We ran r²SCAN+rVV10 on Co$_{2}$Ni$_{2}$CuRu$_{2}$ [Pm] (remark: doubtful: it includes the strain energy of another functional's geometry) and found that its formation energy is 0.19 eV/atom.

When Ta$_{4}$VW$_{5}$ [P4/mmm] is calculated with DFT (PBEsol), the formation energy is -0.08 eV/atom.

When ordered SrSe$_{0.25}$Te$_{0.75}$ [Cmmm] (uniaxially strained by +1.2% along [100]) is calculated with HSE06 hybrid DFT (remark: doubtful), the mean electron effective mass is 0.35 m_e.

We ran r2SCAN meta-GGA on MnFe$_{2}$PtCo$_{2}$ [P4mm] (remark: doubtful: it relaxed to a cell whose proportions differ from the given one's by over 8%) and found that its formation energy is -0.29 eV/atom.

When BeCd$_{3}$SeTe$_{3}$ [Amm2] is calculated with PET-MAD-S 1.6 (machine-learned potential), the bulk modulus is 44 GPa.

We ran r2SCAN meta-GGA on Be$_{2}$SnPbBi$_{4}$ [I$\bar{4}$] (at the lattice parameters of Be$_{2}$SnPbSb$_{4}$) and found that its mean distance to the nearest neighbour is 2.561 Å and its mean distance from the Bi site to its 2 nearest neighbours is 2.452 Å.

When Cs$_{3}$Rb$_{2}$CuSbAs [R3m] is calculated with PET-OMat-S (machine-learned potential) (remark: without LO-TO splitting), the highest zone-center phonon frequency is 231 cm-1.

We ran r2SCAN meta-GGA on Ga$_{6}$O [R$\bar{3}$m] and found that its density is 5.049 g/cm³, its mean distance to the nearest neighbour is 2.100 Å, its lattice constant a is 7.337 Å, its lattice constant c is 18.38 Å and its mean distance from the Ga site to its first shell of neighbours is 2.479 Å.

We ran DFT-LDA on VIrCoNi [Pmmm] and found that its density of states within about 0.2 eV of the Fermi level is 0.730 states/eV per atom, its mean Fermi velocity is 2.734 10⁵ m/s, its spin polarisation near the Fermi level is -16.27 %, its shear modulus (Hill average) is 163.8 GPa, its Young's modulus (Hill average) is 416.4 GPa and its largest spin moment on one atom is 0.565 μB.

We ran v2-sregTM on ordered MoSnS$_{3.5}$Se$_{0.5}$ [P3m1] (at 1 GPa) (remark: doubtful: the average over energy may be far from the value at the Fermi level itself, and can even change the other way) and found that its density of states within about 0.4 eV of the Fermi level is 0.380 states/eV per atom.

When Pb2Cd2SnSe5 [P-1] (P-1 order with 50% unlike pairs) is calculated with SG4 (remark: doubtful: it includes the strain energy of another functional's geometry), the formation energy is -0.48 eV/atom.

We ran TM on CdHgTiSe$_{4}$ [I$\bar{4}$] and found that its hole mass (harmonic mean over directions) is 0.663 m_e.

When AuNiS2 [P63/mmc] is calculated with RPA@r²SCAN, the formation energy is -0.28 eV/atom.

We ran HSE06 hybrid DFT on Nb2BiS6 [C2/m] and found that its density of states within about 0.2 eV of the Fermi level is 0.095 states/eV per atom.

When K$_{2}$CuTlF$_{6}$ [Fm$\bar{3}$m] is calculated with DFT (PBEsol), the density of states within about 0.2 eV of the Fermi level is 0.265 states/eV per atom, the spin polarisation near the Fermi level is -71.04 % and the largest spin moment on one atom is 0.275 μB.

When La$_{2}$PdAuAg$_{4}$ [P1] (P1 ordering, 67% unlike pairs) is calculated with SOGGA (remark: doubtful: it includes the strain energy of another functional's geometry), the energy relative to the C2 order is 1.895 meV/atom.

We ran DFT (PBEsol) on Ga$_{2}$SeTe$_{2}$ [Imm2] (uniaxially strained by +2.25% along [100]) and found that its volume is 29.2 Å³/atom.

When kyanite (Al$_{2}$SiO$_{5}$) (uniaxially strained by -1.6% along [100]) is calculated with DFT (PBEsol), the computed smallest direct gap is 5.736 eV. In the lab, unstrained Al2SiO5 (kyanite, P-1) shows a band gap of 9.4 eV (300 K, normal-incidence specular reflectance).

We ran r2SCAN meta-GGA on Sr$_{2}$ScNbO$_{6}$ [P4/mcc] and found that its formation energy is -3.44 eV/atom.

We ran DFT (PBEsol) on Mn2Fe2PtNi3 [C2/m] and found that its density of states within about 0.4 eV of the Fermi level is 0.996 states/eV per atom and its largest spin moment on one atom is 3.008 μB.

We ran SOGGA on ordered Zr$_{0.5}$Ti$_{0.5}$SiSe [P4mm] and found that its lowest optical phonon at the zone centre (negative if imaginary) is 129.5 cm⁻¹.

We ran MS2 on PbZrSi2O7 [C2] (remark: doubtful) and found that its hole mass (harmonic mean over directions) is 1.868 m_e.

When YOBr [P4/nmm] is calculated with DFT-LDA, the hole mass (harmonic mean over directions) is 0.937 m_e.

We ran DFT (PBEsol) on NaZn$_{4}$As$_{3}$ [R$\bar{3}$m] (uniaxially strained by -0.8% along [11$\bar{2}$0]) and found that its density of states within about 0.2 eV of the Fermi level is 0.062 states/eV per atom, its energy relative to the unstrained cell is 0.395 meV/atom and its uniaxial stress, positive in tension is -0.678 GPa.